| Compound | Case | Functional | Remark | Lattice constant a [Å] |
|---|---|---|---|---|
| cubic zinc-blende AlN with 8.33% of the cations substituted by In and 8.33% by Lu | stress-free, Al40In4Lu4N48 SQS supercell, one configuration | r²SCAN | not checked against measurements | 4.481 |